Calculated properties

- amorphous InGaZnO<sub>4</sub> generated with a cooling rate of 270 K/ps, O atom (bonded to 2 In and 1 Zn; to 2 In, 1 Ga and 1 Zn without the defect; 2.74 Å from the defect) at an O vacancy (charge +2; the missing O was bonded to 1 In, 1 Ga and 1 Zn; nearest metals Ga at 1.7 Å, Zn at 2.4 Å, In at 2.9 Å, Zn at 3.1 Å and In at 3.6 Å): r2SCAN (remark: such values missed their lab check; a learned potential made the glass; the structure isn't a minimum in HSE06) quadrupole coupling C_Q of ¹⁷O 5.28 MHz, field-gradient asymmetry η 0.45